{"compound": "SrScPt2", "space_group": "P4/mmm", "method": "DFT-r2SCAN", "mean atomic volume [Å³/atom]": 20.9}
{"compound": "Ga5NiLa3", "space_group": "P-62m, hexagonal", "method": "DFT-r2SCAN", "average QTAIM atomic volume of La [Å³]": 23.0, "average QTAIM atomic volume of Ni [Å³]": 17.6, "average QTAIM atomic volume of Ga [Å³]": 22.6}